{"compound": "P diffusion along the (11-21)[1-100] symmetric tilt grain boundary in hcp Ru", "method": "RPBE", "remark": "the same calculation in r2SCAN missed its lab check", "segregation energy from the Ru lattice interior, most stable bulk site as reference (negative = stable segregation) [eV]": -1.10}